Calculated properties

Q: What does PBEsol ΔSCF on HSE06 geometries give for the mean line of the regular Si atoms inside the 4H-SiC in a stack of nitrided 4H-SiC/SiO₂ stack with (0001) and (000-1) interfaces (remark: one small model of the interface)?
A: The binding-energy separation between the Si 2p core level and the 4H-SiC VBM (calibrated with one measured line) is 99.78 eV.

Task: estimate the B2GP-PLYP-D3(BJ)//ωB97X-D3(BJ) result for the gas-phase dissociative ionization e⁻ + SiH3(OMe) → SiH3 + OCH3⁺ (rearranged) + 2 e⁻ (remark: not checked against measurements).
Answer: 0 K thermochemical limit for the reaction 11.87 eV

Task: estimate the ωB97M-V/SMD//B3LYP-D4 result for the aqueous cleavage of the Zr-N bond of Zr(OH)3-NH2 (a cluster model of the oxidised surface of a nitride of Zr) by HF with H3O⁺ (3 further explicit waters, etchant at 1 mol/L, its parts already together, a path on which the metal first binds the new group) (remark: this method missed its lab check; the change with temperature is unreliable; the metal has fewer neighbors than in many solids, so may react far more easily than its film; the metal may hold too few waters; ωB97M-V's barriers on metals are below measured ones).
Answer: Gibbs energy of activation at 80 °C taken as the largest increase from the reactants or any preceding minimum 45.2 kJ mol⁻¹ and decadic logarithm of the Eyring–Polanyi rate per bond in s⁻¹ at 80 °C with the pre-formed etchant complex at 1 mol dm⁻³ 6.2

Task: estimate the transition-state theory on r2SCAN+rVV10 result for HfCl4 adsorbed on a full inhibitor layer of CF3COOH (bound by CF3COOH → C2OF3* + O* + ½ H2; 3.4 per nm²), less one molecule per cell, on W(110) (clean surface) (1.48 nm² cell) (remark: not checked against measurements; with estimated vibrations).
Answer: Arrhenius activation energy of molecular desorption at 250 °C 1.51 eV, log10(A_des / s⁻¹) for molecular desorption at 250 °C 18.3, log10 k_des (k_des in s⁻¹) for desorption of the intact molecule at 150 °C 0.4, log10 k_des (k_des in s⁻¹) for desorption of the intact molecule at 250 °C 3.8 and log10 k_des (k_des in s⁻¹) for desorption of the intact molecule at 350 °C 6.1

Task: estimate the B2GP-PLYP-D3(BJ)//ωB97X-D3(BJ) result for the gas-phase dissociation RuI(CO)2 → Ru(CO)2 + I (remark: not checked against measurements).
Answer: BDE(0 K) 2.67 eV

Q: What does HSE06 give for La on Hf's site in monoclinic HfO2 (P21/c) (net spin 1 μB at charge 0 and 0 μB at charge -1) (remark: from an extrapolated curve; such values missed their lab check)?
A: The energy released on relaxing charge state 0 from the equilibrium geometry of charge state -1 to its own is 1.08 eV and the HR factor, q = 0, starting at the q = -1 geometry is 34.

Q: What does transition-state theory on optB88-vdW//r2SCAN+rVV10 give for the reaction Ru(tmm)(CO)3 → Ru(tmm)(CO)3* (between the inhibitors; Ru(tmm)(CO)3 = tricarbonyl(trimethylenemethane)ruthenium) at a full inhibitor layer of benzaldehyde (bound by benzaldehyde → C7H5O* + ½ H2; 2.5 per nm²), less one molecule per cell, on Ru(0001) (clean surface) (1.57 nm² cell, gas at 10 Pa) (remark: not checked against measurements; from a constrained structure, not a true saddle; the inhibitors move aside, over an unknown barrier; the top may be a constrained point on the way into the layer; with estimated vibrations)?
A: The log10 of the site-normalised net rate (s⁻¹) at 150 °C, parallel reactions not considered is 1.0, the log10 of the site-normalised net rate (s⁻¹) at 250 °C, parallel reactions not considered is 0.5 and the log10 of the site-normalised net rate (s⁻¹) at 350 °C, parallel reactions not considered is 0.2.

Q: What does PBEsol on r2SCAN+rVV10 geometries give for TiO₂ (anatase, 12 f.u.) with 2 of the Ti sites occupied by In and 1 of the O sites vacant (lowest arrangement found, stress-free, space group P1, the ideal anatase cell's axes a ≤ b) (remark: not checked against measurements)?
A: The mean Born dynamical charge of titanium in the a direction is 6.08 e, the mean Ti BEC along b is 5.32 e, the average Born effective charge of Ti along the c axis is 5.32 e, the mean Born dynamical charge of indium in the a direction is 3.75 e, the mean In BEC along b is 3.78 e and the average Born effective charge of In along the c axis is 3.97 e.

Q: What does r²SCAN give for a free-standing 0.84 nm thick (001) film of NiSi (Pnma) (12 atomic layers, both faces Si-terminated and cut 0.59 Å above the next Ni layer, with 5.9 Cl atoms/nm² adsorbed in an ordered layer on the top face, 300 K, current along [010], by projection on atomic spheres)?
A: The ballistic conductance fraction on the Cl adatoms is 1.9 %, the ballistic conductance projected onto layer 1 from the top (Si), normalised to the total is 3.3 %, the ballistic conductance projected onto layer 2 from the top (Ni), normalised to the total is 15.3 %, the ballistic conductance projected onto layer 3 from the top (Ni), normalised to the total is 9.7 %, the ballistic conductance projected onto layer 4 from the top (Si), normalised to the total is 3.1 % and the ballistic conductance projected onto layer 5 from the top (Si), normalised to the total is 3.4 %.

Q: What does CCSD(T)//ωB97X-D3(BJ) give for the gas-phase ion-pair formation e⁻ + SnH3I → SnH2I⁺ + H⁻ + e⁻ (remark: not checked against measurements)?
A: The 0 K thermochemical limit for the reaction is 9.91 eV.

Q: What does r2SCAN+rVV10 give for Mg adatom on a free-standing 1H-MoSe₂ monolayer containing a single top-layer Se vacancy (where it lands from above, in a periodic sheet of 80 atoms)?
A: The HOMO energy relative to the vacuum level on the atom's side is -4.99 eV and the lowest unoccupied eigenvalue aligned to the electrostatic vacuum potential on the atom's side is -4.09 eV.

Task: estimate the LAK result for orthorhombic CoYC₂ (Amm2, no. 38) (r2SCAN structure, axes a < b < c).
Answer: Fermi velocity averaged over the Fermi surface 2.66 ×10⁵ m/s

Q: What does transition-state theory on rev-vdW-DF2//r2SCAN+rVV10 give for the reaction Mo(CO)6 → Mo(CO)5* + CO* at a full inhibitor layer of (dimethylamino)trimethylsilane (bound by SiMe3(NMe2) → SiC5H14N* + ½ H2; 2.0 per nm²) on bare Mo(110) (1.54 nm² cell, gas at 10 Pa) (remark: not checked against measurements; from a constrained structure, not a true saddle; the inhibitors move aside, over an unknown barrier; the rate leaves out the wait in a deeper state, so may be far too fast; the top may be a constrained point on the way into the layer; with estimated vibrations)?
A: The decadic logarithm of the reverse reaction rate constant, k in s⁻¹, at 250 °C is -26.1 and the log10 of the reaction probability per impingement at T = 250 °C is -11.4.

Q: What does PBEsol on HSE06 geometries give for a nitrogen atom occupying an oxygen lattice site paired with a carbon atom occupying an oxygen lattice site (N_O–C_O) in alpha-Al₂O₃ (R3̄c, no. 167) (charge +1, spin 1, about C1 symmetry, nucleus: Al with 4 O at 1.75 to 2.18 Å, 1 N at 1.90 Å and 1 C at 2.02 Å, 2.02 Å from the atom with the most spin) (remark: the ground state is unsure; the sign means little, as η is near 1)?
A: The ²⁷Al nuclear quadrupole coupling constant (NQCC) is -8.30 MHz.

Q: What does HSE06 on r2SCAN+rVV10 geometries give for α-PbO2-type TiO2 with 1 Zn for Ti and 2 Ta for Ti in 8 formula units (lowest arrangement found, stress-free) (remark: the same calculation in r2SCAN+rVV10 missed its lab check; these methods wrongly put other TiO2 phases below rutile; the α-PbO2-type cell's phonons weren't tested)?
A: The relative phase energy E − E(rutile) is -11.4 meV per formula unit.

Q: What does scalar-relativistic Hartree-Fock give for an isolated pair of neutral Cl and Ge atoms (lowest electronic state found, head-on collision, by centre-of-mass energy) (remark: not checked against measurements)?
A: The distance of closest approach at 1000 eV is 0.512 Å and the distance of closest approach at 3000 eV is 0.3385 Å.

Q: What does HSE06 on r2SCAN geometries give for a Zn atom (bonded to 4 O at 1.96 to 2.05 Å) (the higher in coupling of 2 such) in amorphous indium gallium zinc oxide with an atomic ratio of In:Ga:Zn = 2:1:3 (defect-free, quenched sample 2) (remark: such values missed their lab check; a learned potential made the glass)?
A: The electric quadrupole interaction constant C_Q(⁶⁷Zn) is 13.3 MHz.

Q: What does transition-state theory on r2SCAN+rVV10 give for the reaction [C4H9O3P]H* + Hf(NMe2)4 → [C4H9O3P]Hf(NMe2)3* + HNMe2 (Hf(NMe2)4 = tetrakis(dimethylamido)hafnium) at a full inhibitor layer of butylphosphonic acid (bound by BuPO3H2 + OH* → PC4H10O3* + H2O; 3.4 per nm²) on non-crystalline SiO₂ with 4.1 surface OH groups per square nanometer (1.45 nm² cell, gas at 10 Pa) (remark: not checked against measurements; from a constrained structure, not a true saddle; one patch of a glass that a learned potential made; the slab has a lower form; the top may be a constrained point on the way into the layer; with estimated vibrations)?
A: The Arrhenius activation energy for reaction from the adsorbed state (250 °C) is 0.19 eV, the log10(A / s⁻¹) for the reaction from the adsorbed state at 250 °C is 10.3, the log10 of the surface reaction rate constant relative to the adsorbed state, k in s⁻¹, T = 250 °C is 8.4 and the log10 of the reaction probability per impingement at T = 250 °C is -5.2.

Q: What does CCSD(T)//ωB97X-D3(BJ) give for dissociative electron attachment to gas-phase AlCl₂(SH) yielding AlCl(SH)⁻ + Cl (remark: not checked against measurements)?
A: The 0 K thermochemical limit for the reaction is 2.82 eV.

Q: What does a collision-limit estimate on CCSD(T)//PBE0-D3(BJ) give for the gas-phase reaction Ti(NMe2)(OMe)3 → Ti(OMe)3 + NMe2 (remark: not checked against measurements)?
A: The log10 of the upper limit to the high-pressure-limit rate constant (s⁻¹) at 200 °C is -12.2, the log10 of the upper limit to the high-pressure-limit rate constant (s⁻¹) at 300 °C is -6.4 and the log10 of the upper limit to the high-pressure-limit rate constant (s⁻¹) at 400 °C is -2.3.

Task: estimate the r2SCAN+rVV10 result for the reaction [C4H7O]* + Mo(PhEt)2 → [C4H7O]Mo(PhEt)* + PhEt (Mo(PhEt)2 = bis(ethylbenzene)molybdenum) at a full inhibitor layer of butanal (bound by butanal → C4H7O* + ½ H2; 5.6 per nm²) on bare TiN(100) (1.78 nm² cell) (remark: not checked against measurements; a higher saddle may lie on the way; from a constrained structure, not a true saddle).
Answer: saddle-point energy relative to the isolated reactants 4.05 eV

Task: estimate the r2SCAN ΔSCF result for an antimony atom occupying a gallium lattice site (Sb_Ga) in monoclinic ZnGaInO₄ (P2/m, no. 10) (Ga and Zn ordered in rows, charge +2, atom: O with 1 Ga at 1.95 Å, 1 Sb at 2.05 Å and 2 Zn at 2.10 Å, 2.1 Å from the defect) (remark: such values missed their lab check).
Answer: O 1s core-level shift relative to the same site in the perfect crystal 1.75 eV, ΔEB(O 1s) relative to the perfect-crystal O site average 1.83 eV, initial-state O 1s binding-energy shift with respect to the corresponding site in the pristine crystal 1.91 eV and final-state contribution to the O 1s core-level shift relative to the same site in the perfect crystal -0.16 eV

Q: What does r²SCAN give for host O atom near the interface of a-HfO₂ on a-InGaZn₄O₇ (0.9 Å into the amorphous InGaZn4O7 from interface 2, total charge +1, reaction: O-H → H on another O, sought towards the channel's middle) (remark: one path at one site in one model; not checked against measurements)?
A: The Ea,fwd is 0.08 eV, the Ea,rev is 0.35 eV and the reaction energy is -0.27 eV.

Task: estimate the RPBE//rev-vdW-DF2 result for SiH₂OCH(CH₃)₂* → CH₃CH(CH₃)O* + SiH₂* on Si-terminated C54-TiSi₂(111) (remark: the top lies below the separated reactants or products).
Answer: activation barrier relative to the adsorbed reactant 0.22 eV